Calculations on Ba$_3$Sn$_2$ [P4$_3$2$_1$2] with derived from AMSET without the carriers' screening of phonons (r²SCAN's bands fitted to HSE06's, with spin-orbit coupling), and from the phonons' Boltzmann equation (r²SCAN+rVV10) yield a peak figure of merit with holes at 900 K for the lattice scaled from 300 K of 1.034.

Calculations on B$_2$RuY [Pnma] with DFT (r2SCAN) yield a shear modulus of 115 GPa and a Young's modulus of 288 GPa.

Calculations on pseudobrookite O$_5$Sc$_2$Ti (temperature: 300) with DFT (r2SCAN) yield a lattice thermal conductivity along c at 300 K by the Boltzmann equation in r2SCAN of 9.78 W/(m K).

Calculations on Cl$_3$Na$_2$Tl [P$\bar{3}$m1] with optB86b-vdW yield a volume of 25.3 Å³ per atom.

Calculations on MgSbZr [I4/mmm] with DFT (r2SCAN) yield a shear modulus of 39 GPa and a Young's modulus of 99 GPa.

With DFT (r2SCAN), we obtain for N$_3$Ti$_3$Zr [R3m] a formation energy of -1.67 eV per atom.

Calculations on Cu$_2$MgS$_4$Si [I$\bar{4}$2m] with r²SCAN+rVV10 yield a density of 3.47 g/cm³, an energy above competing phases of 9 meV/atom and a cohesive energy of 4.25 eV/atom. When Cu2MgS4Si (orthorhombic, Pmn21) is measured, the density is 3.392 g/cm³ (from X-ray cell).

Calculations on BiCHf$_2$ [P6$_3$/mmc] with the Boltzmann equation for a metal (r²SCAN, scaled by Ziman's formula, with PBEsol's spin-orbit correction) yield a phonon-limited resistivity at 77 K by Ziman's formula in r2SCAN, with any correction for spin-orbit coupling of 4.29 μΩ cm.

Calculations on bismuth oxyselenide [I4/mmm] with hybrid DFT (HSE06) yield a calculated least direct gap of 2.13 eV and a calculated band gap with spin-orbit coupling of 0.83 eV.

Calculations on Y2In [P63/mmc] with r²SCAN+rVV10 (remark: the magnetic order is undecided) yield a net magnetic moment of 0.00 μB per atom.

With DFT (r2SCAN), we obtain for a (100)-oriented Cu$_2$In$_5$Zr$_4$ surface [P2/m] a surface energy of 1.20 J/m².

With DFT (r2SCAN), we obtain for a (11$\bar{2}$0)-oriented Ca$_4$IrO$_6$ surface [R$\bar{3}$c] a surface energy of 0.97 J/m².

With r²SCAN+rVV10, we obtain for a (010)-oriented ordered Cd$_{0.2}$Zn$_{0.8}$Se$_{0.8}$S$_{0.2}$ surface [Imm2] a surface energy of 0.54 J/m².

Calculations on AsRuTe [P2$_1$/c] with r²SCAN+rVV10 yield a formation energy of -0.49 eV per atom.

With r²SCAN+rVV10, we obtain for ordered Mg$_{0.25}$Hg$_{0.5}$Cd$_{0.25}$Te [I$\bar{4}$2m] a bulk modulus of 42 GPa.

With DFT (r2SCAN), we obtain for Cr2Pt2AlGe [P-6m2] a net magnetic moment of 0.00 μB per atom.